Au₂MgCa(110) slab (P4/mmm), 12.1 Å film
functional: rVV10
work function φ: 3.58 eV

ordered Ga₀.₇₅Al₀.₂₅P (C222₁), In dopant on an Al site, 1 in 8
functional: PBEsol
substitutional energy: 0.87 eV